Q: What does r2SCAN+rVV10 give for CaCuLaSe<sub>3</sub> (Cmcm)?
A: The hole mass along the a-axis is 1.6 m0, the m*<sub>h</sub>,b is 1.6 m0 and the m<sub>h</sub>* (∥ c) is 1.6 m0.

Task: estimate the r²SCAN result for Rb5OsO6 (C2/m).
Answer: onset of opposite-spin states below the top of the valence band 1.45 eV and absolute difference between majority- and minority-spin CBM energies 0.21 eV

Task: estimate the r²SCAN result for Ni<sub>3</sub>RuSc<sub>4</sub> (P4/mmm).
Answer: partial DOS of Sc 3d states at E<sub>F</sub> per eV and Sc atom 0.45, partial DOS of Ni 3d states at E<sub>F</sub> per eV and Ni atom 0.52 and partial DOS of Ru 4d states at E<sub>F</sub> per eV and Ru atom 0.28

Q: What does r²SCAN give for Ag<sub>2</sub>LaSc<sub>2</sub> (P4/mbm)?
A: The electronic density of states at the Fermi level N(E<sub>F</sub>) is 0.91 per eV per atom.

Q: What does r2SCAN+rVV10 give for O<sub>7</sub>Tc<sub>2</sub> (Pbca)?
A: The energy above the convex hull is 0.0 meV/atom, the cohesion energy is 5.08 eV/atom and the volumetric mass density is 3.91 g/cm³.
In the lab, O7Tc2 (Pbca) shows a density of 3.5 g/cm³.

Task: estimate the r²SCAN result for Ga<sub>2</sub>SiSrZn (Imm2).
Answer: mean atomic volume 20.0 A^3/atom

Q: What does r2SCAN+rVV10 give for Ac<sub>3</sub>BiRb<sub>4</sub>S<sub>8</sub> (R-3m)?
A: The heat of formation is -1.86 eV/atom.

Q: What does r²SCAN give for MgPd<sub>9</sub>Sb<sub>2</sub> (P4/mmm)?
A: The Re(ε) at 633 nm is -4.4 and the imaginary dielectric function ε<sub>2</sub>(633 nm) is 32.

Task: estimate the r²SCAN result for AgGa<sub>2</sub>Zr<sub>2</sub> (C2/m).
Answer: unscreened plasma frequency 2.91 eV, square root of the mean-square Fermi velocity 3.84 ×10⁵ m/s, bulk resistivity × electron mean free path 23.4 ×10⁻¹⁶ Ω m², smallest principal plasma frequency 2.65 eV, plasma frequency along the direction where it is highest 3.33 eV and resistivity scaling figure of merit ρλ for the best axis 17.2 ×10⁻¹⁶ Ω m²

Q: What does r2SCAN+rVV10 give for Ag<sub>3</sub>BrCl<sub>4</sub> (Cc)?
A: The net spin moment is 0.00 μ_B/atom.

Q: What does r²SCAN give for CoFeS<sub>4</sub> (P2/m)?
A: The bare intraband plasma frequency ħω_p is 2.18 eV, the smallest eigenvalue of the unscreened plasma frequency tensor is 1.86 eV, the energy of the lowest plasmon mode is 22.98 eV, the solar-weighted absorptance of an optically thick sample is 61 %, the visible light transmission (VLT) through a 10 nm film is 34 % and the energy width ΔE of the hyperbolic window is 0.00 eV.

Task: estimate the r2SCAN+U+rVV10 result for Cl<sub>6</sub>CrMgSn (Cc).
Answer: unsigned on-site spin magnetic moment (Cr, w/ SOC) 3.44 μB and total spin magnetization with SOC 4.00 μB per formula unit

Q: What does r²SCAN give for BiGa<sub>2</sub>O<sub>8</sub>Ru (Cmmm)?
A: The mean atomic volume is 11.0 A^3/atom.

Task: estimate the r²SCAN result for AlCrFe (I4mm).
Answer: max. atomic-sphere spin moment m<sub>s</sub> 2.47 μB

Task: estimate the r²SCAN result for Fe3PtP4 (Pm).
Answer: total spin magnetization with SOC 0.51 μB per formula unit

Q: What does r²SCAN give for P<sub>2</sub>Pd<sub>8</sub>Te (C2/m) (remark: metallic, and in good metals electrons carry most of the heat)?
A: The bulk-to-shear modulus ratio is 4.61, the longitudinal wave velocity is 4.26 km/s, the shear sound velocity is 1.75 km/s, the average sound velocity is 1.98 km/s, the θ<sub>D</sub> is 236 K and the glass limit of κ<sub>lat</sub> is 0.69 W m⁻¹ K⁻¹.

Task: estimate the r²SCAN result for HfPtSi (Pnma).
Answer: occupation n_5d per Hf atom 3.2, normalized first moment of the occupied Hf 5d projected density of states about E<sub>F</sub> -3.01 eV, occupation n_5d per Pt atom 8.9, normalized first moment of the occupied Pt 5d projected density of states about E<sub>F</sub> -4.67 eV, occupation n_3p per Si atom 3.0 and normalized first moment of the occupied Si 3p projected density of states about E<sub>F</sub> -4.34 eV

Q: What does r²SCAN give for GeP<sub>3</sub>Y<sub>4</sub> (Pm-3m)?
A: The Bader volume averaged over Y sites is 15.4 Å^3, the Bader volume averaged over Ge sites is 32.1 Å^3 and the Bader volume averaged over P sites is 31.4 Å^3.

Task: estimate the r2SCAN+U result for orthorhombic DyFeO<sub>3</sub>.
Answer: elastic stiffness constant C<sub>11</sub> 333 GPa, elastic stiffness constant C<sub>12</sub> 149 GPa, elastic stiffness constant C<sub>13</sub> 149 GPa, elastic stiffness constant C<sub>22</sub> 286 GPa, elastic stiffness constant C<sub>23</sub> 129 GPa and elastic stiffness constant C<sub>33</sub> 310 GPa

Q: What does r²SCAN give for NiPdAs (Pnma)?
A: The heat of formation is -0.34 eV/atom.

Task: estimate the r²SCAN result for Al<sub>3</sub>C<sub>3</sub>Mo<sub>4</sub>Ti<sub>2</sub> (C2/c).
Answer: partial DOS of Ti 3d states at E<sub>F</sub> per eV and Ti atom 0.54, partial DOS of Mo 4d states at E<sub>F</sub> per eV and Mo atom 0.82, partial DOS of Al 3p states at E<sub>F</sub> per eV and Al atom 0.11 and partial DOS of C 2p states at E<sub>F</sub> per eV and C atom 0.075

Task: estimate the r2SCAN+rVV10 result for Ag<sub>3</sub>Ba<sub>2</sub>Sb<sub>4</sub>Sn (P-4m2).
Answer: Re(ε) at 633 nm 7.4 and imaginary dielectric function ε<sub>2</sub>(633 nm) 16

Task: estimate the r²SCAN result for Au<sub>2</sub>Ca<sub>3</sub>Zn<sub>4</sub> (C2/m).
Answer: bare intraband plasma frequency ħω_p 5.65 eV, smallest eigenvalue of the unscreened plasma frequency tensor 5.06 eV, energy of the lowest plasmon mode 3.99 eV, spectral width of the transmission window above the plasmon 0.00 eV, plasmonic figure of merit −ε′/ε″ at 633 nm 1.6 and solar-weighted absorptance of an optically thick sample 25 %

Task: estimate the r²SCAN result for Cu<sub>3</sub>Zr<sub>4</sub> (I4/mmm).
Answer: G 46.6 GPa, Young's modulus of elasticity 123 GPa, Poisson coefficient 0.32, volumetric mass density 7.25 g/cm³, incompressibility K 117 GPa and A^U 0.51

Task: estimate the r²SCAN result for LaP<sub>2</sub>Rh<sub>3</sub> (C2/m).
Answer: occupation n_5d per La atom 2.2, normalized first moment of the occupied La 5d projected density of states about E<sub>F</sub> -3.25 eV, occupation n_4f per La atom 0.2, normalized first moment of the occupied La 4f projected density of states about E<sub>F</sub> -2.23 eV, occupation n_4d per Rh atom 8.2 and normalized first moment of the occupied Rh 4d projected density of states about E<sub>F</sub> -2.98 eV

Q: What does r²SCAN give for K4La3BiO8 (R-3m)?
A: The CBM effective mass is 2.50 m0.

Q: What does r²SCAN give for Ir<sub>3</sub>La<sub>2</sub>PdSn<sub>4</sub> (P-4m2)?
A: The occupation n_5d per La atom is 2.0, the normalized first moment of the occupied La 5d projected density of states about E<sub>F</sub> is -2.39 eV, the occupation n_4f per La atom is 0.2, the normalized first moment of the occupied La 4f projected density of states about E<sub>F</sub> is -1.68 eV, the occupation n_5d per Ir atom is 8.2 and the normalized first moment of the occupied Ir 5d projected density of states about E<sub>F</sub> is -2.47 eV.

Q: What does r2SCAN+rVV10 give for AgBr<sub>4</sub>Pd (C2/c)?
A: The intralayer electron effective mass is 2.1 m0, the electron density-of-states effective mass is 7.1 m0, the 300 K effective density of conduction-band states N<sub>C</sub> is 4.8e+20 per cm³, the CB1–CB2 separation within the CBM spin channel is 0.08 eV, the m<sub>h</sub> is 1.5 m0 and the in-plane m<sub>h</sub>* is 1.3 m0.

Task: estimate the r²SCAN result for Ca3Mg4Sn4 (Immm).
Answer: calculated energy gap 0.00 eV

Task: estimate the r²SCAN result for LaMg<sub>2</sub>Y (P4/mmm).
Answer: La atomic magnetic moment μ(La) -0.12 μB and Y atomic magnetic moment μ(Y) 0.11 μB

Q: What does r²SCAN give for GePt<sub>9</sub>Sn<sub>2</sub> (P4/mmm)?
A: The (ρλ)_max (worst transport axis) is 34.4 ×10⁻¹⁶ Ω m².

Task: estimate the r2SCAN+U result for GaO<sub>8</sub>V<sub>3</sub> (Cm).
Answer: elastic stiffness constant C<sub>46</sub> -3.0 GPa